Simulation summary

According to r2SCAN+rVV10, cubic SrCl2(111) deposited on cubic PbS(100), fit 2 has a W_sep of 0.310 J/m^2, a shortest distance across the interface of 3.04 Å and an interface dipole of 0.0384 eV.
At the r2SCAN+rVV10 level, monoclinic MgWO4(010) deposited on orthorhombic SrCaSi(100) shows a W_sep of 0.931 J/m^2, a shortest distance across the interface of 2.39 Å and an interface dipole of 1.02 eV.
According to r2SCAN+rVV10 with HSE06 band edges, cubic PtP2(100) on an orthorhombic FeP2(101) substrate has a barrier height for holes going from PtP2 to FeP2 of 0.0952 eV and a barrier height for electrons going from FeP2 to PtP2 of 0.238 eV.
According to r2SCAN meta-GGA, Mg4 S7 Te1 Zn4 [F-43m] has a theoretical energy gap of 2.52 eV.
At the r2SCAN+rVV10 with HSE06 band edges level, the cubic TiN(100)/monoclinic Ga4GeO8(001) interface, fit 2 (remark: this method failed a lab check: a barrier's change between two metals on one substrate) shows an n-type Schottky barrier height of -0.188 eV and a p-type Schottky barrier height of 4.44 eV.
At the r2SCAN+rVV10 level, Fm-3m NaI(100) on I4/mmm Ca4Bi2O(001) shows a W_sep of 0.646 J/m^2, a shortest distance across the interface of 3.15 Å and an interface dipole of -0.373 eV.
At the r2SCAN+rVV10 level, Cmcm TiSi2(001) on P21/c HfO2(10-1) shows a shortest distance across the interface of 1.72 Å and an interface dipole of 0.944 eV.
At the r2SCAN+rVV10 level, A-Nd2O3(0001) deposited on orthorhombic Ca2SnO4(010) shows a W_sep of 1.73 J/m^2, a shortest distance across the interface of 2.04 Å and an interface dipole of -0.737 eV.
At the r2SCAN+rVV10 level, P4/mmm CoPt(001) on Fm-3m MgO(100) shows a shortest distance across the interface of 2.52 Å and an interface dipole of 1.43 eV.
At the r2SCAN+rVV10 level, hexagonal Ti(0001) deposited on monoclinic ScAl3N4(010) [wurtzite (11-20)] shows a shortest distance across the interface of 1.97 Å and an interface dipole of 1.89 eV.
At the r2SCAN+rVV10 with HSE06 band edges level, V(110) on HfO2(210) (polar orthorhombic hafnia structure) shows an n-type Schottky barrier height of 1.67 eV.
According to r2SCAN+rVV10, Pm-3m KMgF3(100) on P4/nmm LaCuOS(001) has a W_sep of 0.858 J/m^2, a shortest distance across the interface of 2.09 Å and an interface dipole of -1.94 eV.